Formula & Space group & System & Theory & Remark & Result \\
\hline
Y$_3$RhAg$_2$Ga$_3$ intermetallic & P$\bar{6}$2m, hexagonal & - & rVV10 & - & DOS within ~0.4 eV of E$_F$ 0.776 states/eV per atom \\
barium iridium oxide Ba$_8$IrO$_2$ & P$\bar{1}$, triclinic & neutral interstitial C atom (C$_{\mathrm{i}}$), periodic cell with 33 atoms & PBEsol & - & DOS within ~0.4 eV of E$_F$ 0.910 states/eV per atom \\
MoW$_4$Al intermetallic & C2/m, monoclinic & - & optB88-vdW & - & DOS within ~0.4 eV of E$_F$ 0.584 states/eV per atom \\
La3NiAl5 & P31m & Si substituting for Al (9-fold site), 1 in 15 & BEEF-vdW & - & DOS within ~0.4 eV of E$_F$ 0.680 states/eV per atom \\
calcium lanthanum palladium arsenide CaLaPd$_2$As$_2$ & P$\bar{3}$m1, trigonal & - & PBEsol & - & DOS within ~0.4 eV of E$_F$ 0.367 states/eV per atom \\
Ti$_2$CrCoPt$_2$Al$_2$ & P$\bar{4}$m2, tetragonal & - & r²SCAN & doubtful & DOS within ~0.4 eV of E$_F$ 0.380 states/eV per atom; spin polarization near the Fermi level 85.75 %; highest spin magnetic moment among all atomic sites 1.594 Bohr magnetons \\
MnVSe3 & Pm & neutral Mn vacancy, 30-atom cell & rVV10 & doubtful: the cells may be in different spin or electronic states, so their differences needn't come from the stated change & DOS within ~0.4 eV of E$_F$ 0.606 states/eV per atom; spin polarization near the Fermi level 10.89 %; total spin magnetic moment of the cell 4.621 Bohr magnetons \\
vanadium arsenide V$_5$As$_3$ & C2/c, monoclinic & - & HSE12s & - & DOS within ~0.4 eV of E$_F$ 0.430 states/eV per atom \\
Fe$_4$Co$_5$Ni$_7$ intermetallic & P2/m, monoclinic & neutral Fe vacancy (V$_{\mathrm{Fe}}$) (site 4 of 4), periodic cell with 32 atoms & r²SCAN & - & DOS within ~0.4 eV of E$_F$ 0.712 states/eV per atom; spin polarization near the Fermi level -62.72 %; total spin magnetic moment of the cell 48.2 Bohr magnetons; highest spin magnetic moment among all atomic sites 3.099 Bohr magnetons \\
La$_5$Pt$_2$Sn intermetallic & Fmmm, orthorhombic & - & HSE06 & - & DOS within ~0.4 eV of E$_F$ 0.751 states/eV per atom \\
hafnium zirconium phosphide HfZr$_5$P$_6$ & C2/m, monoclinic & Ti on the Zr site (Ti$_{\mathrm{Zr}}$) (site 3 of 3), 1 of 15 replaced & HSE06 & - & DOS within ~0.4 eV of E$_F$ 0.437 states/eV per atom \\
SrAg4 & I4/mmm & neutral Ag vacancy (5-fold site), 25-atom cell & MS1 & - & DOS within ~0.4 eV of E$_F$ 0.340 states/eV per atom \\
Pt4GaSi & P4/mmm & - & r²SCAN & - & DOS within ~0.4 eV of E$_F$ 0.188 states/eV per atom \\
NbW$_3$Se$_4$Te$_4$ & P3m1, trigonal & Bi on the W site (Bi$_{\mathrm{W}}$) (site 2 of 3), 1 of 9 replaced & rVV10 & - & DOS within ~0.4 eV of E$_F$ 0.419 states/eV per atom \\
MnCo2Zn & Fm-3m & - & OFR2 & - & DOS within ~0.4 eV of E$_F$ 0.987 states/eV per atom; spin polarization near the Fermi level 37.28 %; highest spin magnetic moment among all atomic sites 2.468 Bohr magnetons \\
SrMg$_2$ScAu$_4$ intermetallic & R$\bar{3}$m, rhombohedral & - & mBEEF & - & DOS within ~0.4 eV of E$_F$ 0.518 states/eV per atom \\
Nb4AsP3 & Cm & neutral Nb vacancy (site 1 of 8), 32-atom cell & OFR2 & - & DOS within ~0.4 eV of E$_F$ 0.476 states/eV per atom \\
MgIn$_2$Bi intermetallic & P4/mmm, tetragonal & Ge on the In site (Ge$_{\mathrm{In}}$), 1 of 16 replaced & PBEsol & doubtful & DOS within ~0.4 eV of E$_F$ 0.440 states/eV per atom \\
Pd$_5$AuIn$_6$ intermetallic & P2/m, monoclinic & - & PBEsol & - & DOS within ~0.4 eV of E$_F$ 0.311 states/eV per atom \\
Nb$_4$Co$_3$Ir intermetallic & Pm, monoclinic & - & PBEsol & doubtful: it relaxed to a cell whose proportions differ from the given one's by over 8% & DOS within ~0.4 eV of E$_F$ 0.814 states/eV per atom; ΔH$_{mix}$ relative to NbCo (Pnma) and NbIr (Pnma) 23.53 meV per atom \\
HfAuAl intermetallic & P31m, trigonal & neutral interstitial He atom (He$_{\mathrm{i}}$), periodic cell with 27 atoms & HSE12s & - & DOS within ~0.4 eV of E$_F$ 0.282 states/eV per atom \\
titanium cobalt nickel silicide Ti$_2$CoNiSi$_2$ & Pmc2$_1$, orthorhombic & - & r2SCAN+rVV10 & - & DOS within ~0.4 eV of E$_F$ 0.678 states/eV per atom \\
nickel platinum bismuth oxide NiPtBi$_2$O$_8$ & P2/m, monoclinic & neutral O vacancy (V$_{\mathrm{O}}$) (next to 2 Bi and 1 Pt), periodic cell with 24 atoms & PBEsol & - & DOS within ~0.4 eV of E$_F$ 0.411 states/eV per atom; spin polarization near the Fermi level -3.82 %; total spin magnetic moment of the cell 1.226 Bohr magnetons; highest spin magnetic moment among all atomic sites 0.814 Bohr magnetons \\
Al2B3P4As & Cm & - & r²SCAN & - & DOS within ~0.4 eV of E$_F$ 0.081 states/eV per atom \\
Mg$_5$Zn intermetallic & R32, rhombohedral & neutral Zn vacancy (V$_{\mathrm{Zn}}$), periodic cell with 48 atoms & OFR2 & doubtful & DOS within ~0.4 eV of E$_F$ 0.342 states/eV per atom \\
Ba2YSnO6 & Fm-3m & carbon incorporated on the oxygen sublattice (CO), 16.7% C substitution & r²SCAN & - & DOS within ~0.4 eV of E$_F$ 0.430 states/eV per atom \\
hafnium cobalt silicide Hf$_3$Co$_4$Si$_4$ & Immm, orthorhombic & neutral Co antisite on the Si site (Co$_{\mathrm{Si}}$) (6-fold site), periodic cell with 33 atoms & optPBE-vdW & - & DOS within ~0.4 eV of E$_F$ 0.752 states/eV per atom \\
Ni$_3$AgCu$_2$Sn$_2$ intermetallic & P$\bar{4}$m2, tetragonal & Zn on the Ag site (Zn$_{\mathrm{Ag}}$), 1 of 4 replaced & HSE06 & - & DOS within ~0.4 eV of E$_F$ 0.355 states/eV per atom \\
La$_3$Sb$_2$S & P$\bar{3}$m1, trigonal & neutral native Sb interstitial (Sb$_{\mathrm{i}}$), periodic cell with 24 atoms & SCAN & doubtful: the average over energy may be far from the value at the Fermi level itself, and can even change the other way & DOS within ~0.4 eV of E$_F$ 0.272 states/eV per atom \\
TcF$_2$Cl$_2$ & Cmmm, orthorhombic & neutral Tc antisite on the Cl site (Tc$_{\mathrm{Cl}}$), periodic cell with 30 atoms & r²SCAN & - & DOS within ~0.4 eV of E$_F$ 0.683 states/eV per atom \\
hafnium gallium nitride Hf$_4$GaN$_2$ & P2$_1$/m, monoclinic & neutral N antisite on the Ga site (N$_{\mathrm{Ga}}$), periodic cell with 28 atoms & r²SCAN & - & DOS within ~0.4 eV of E$_F$ 0.290 states/eV per atom \\
MoSi2-type Ti2Pd & I4/mmm & V substituting for Ti, 1 in 18 & OFR2 & - & DOS within ~0.4 eV of E$_F$ 0.793 states/eV per atom \\